Computed values

fluorinated monoclinic HfO2(-111), with 18.3 F per nm², surface F atom (bonded to Hf; 0.5 Å below the adsorbate-free surface's top heavy atom) beside intact adsorbed EtCOOH, coverage 0.76 per nm²
functional: PBEsol ΔSCF on r²SCAN+rVV10 geometries
remark: its lab check passed, but had no case like this; the surface is metastable, as it has a lower form; a bond of the surface opens
binding energy E_b of the fluorine 1s level with respect to the vacuum level of the surface without adsorbates (calibrated to one measured line): 691.08 eV

cubic Y2O3 in #206, missing yttrium atom, on the Y site with 6 O neighbours at a mean 2.28 Å, net spin 2 μB at charge +1 and 1 μB at charge 0
functional: HSE06
remark: such values missed their lab check
free-to-bound emission linewidth at 0 K (electron capture in charge state +1): 0.56 eV

monoanion [Au(C5H7O2)(OH)]⁻ in water solution, linear, singlet, ligand bound by 1 C; ligand, in any protonation state: acetylacetonate
functional: B3LYP-D4/C-PCM with no outer waters
largest harmonic wavenumber: 3788 cm⁻¹

hexagonal La2O3 in #164, zirconium incorporated on the lanthanum sublattice neighboring yttrium incorporated on the lanthanum sublattice, charge +1, on the O site with 4 La at 2.37 to 2.45 Å
functional: r2SCAN
remark: such values missed their lab check
initial-state O 1s BE shift vs. the perfect crystal (avg. of 2 atoms, 5.4 Å from defect center): 0.01 eV
O 1s E_B(defective) − E_B(pristine) in the initial-state picture for an atom 6.3 Å from the defect centre: -0.14 eV

the gas-phase silylation VCl4 + SiH4 → V(SiH3)Cl3 + HCl
functional: ωB97X-D3(BJ)
bond length r(V–Cl) (reactant 1, reacting bond): 2.12 Å
MBO of the reacting V–Cl bond in reactant 1: 1.20
Hirshfeld charge q_V in reactant 1: 0.34 e
length of the reacting H–Si bond in the second reactant: 1.48 Å
second-reactant Mayer bond order for the H–Si bond that undergoes reaction: 0.96

clean rhodium (111) surface, ordered monolayer of the phosphonic acid C10H6F17O3P (R-PO(OH)2 → RPO3* + H2, R = 1H,1H,2H,2H-perfluorodecyl), 2.3 molecules per nm², 1 per cell
functional: BEEF-vdW on rev-vdW-DF2 geometries
remark: this kind of calculation missed its lab check; such changes were mostly too negative
ΔΦ: 0.63 eV

α-quartz SiO2(0001) surface with 9.7 F atoms/nm², etch step (*O)SiF3 + *Si-F → *O-*Si + SiF4(g) (SiF4 leaving, with a neighbour's F; once the site has reacted with 1 HF), 1.44 nm² cell
functional: rev-vdW-DF2//r²SCAN+rVV10
remark: r2SCAN+rVV10 missed its lab check on desorption; a better way to the gas may need less
desorption energy of the gas-phase product: 0.34 eV

additional N atom in a-Ti35Al15N50, mean over cells, without zero-point energy
functional: PBEsol on rescaled r²SCAN geometries
remark: not checked against measurements; an unconverged hop may be higher; exchange with the host's own atoms wasn't searched, and may be easier; for H in metallic glasses such barriers are mostly above the measured ones; a learned potential made the glass
overall activation barrier per atom for permeation from N2 in the gas phase: 1.36 eV
diffusion barrier: 3.40 eV